| Crystal | Symmetry | System | Functional | Remark | Result |
|---|---|---|---|---|---|
| sapphire (alumina) | - | diffusion of the C$_{\mathrm{O}}$-V$_{\mathrm{O}}$ complex, path: the lowest for long-range travel, charge -2 | GGA-PBEsol | a rival form or path lies close; not checked against measurements | migration volume ΔV$_{m}$ = ∂E$_{m}$/∂P 3.5 Å³; ∂E$_{m}$/∂ε$_{biax}$ in the (001) plane, tensile strain positive -72 meV/%; minimum strain derivative of the migration barrier over orientations, uniaxial stress along [100] (tensile strain positive) -72 meV/%; upper limit over orientations of the slope of hopping barrier versus tensile strain, uniaxial loading along [100] 16 meV/% |
| molybdenum | Im$\bar{3}$m | diffusion of interstitial H, path: the lowest for long-range travel | GGA-PBEsol | this method missed its lab check | migration volume ΔV$_{m}$ = ∂E$_{m}$/∂P 0.1 Å³; lowest slope of migration energy vs. tensile biaxial strain in the (110) plane among hop orientations -50 meV/%; maximum ∂E$_{m}$/∂ε$_{biax}$ over orientations, (110) plane, tensile strain positive 12 meV/%; minimum strain derivative of the migration barrier over orientations, uniaxial stress along [100] (tensile strain positive) -36 meV/%; upper limit over orientations of the slope of hopping barrier versus tensile strain, uniaxial loading along [100] 17 meV/% |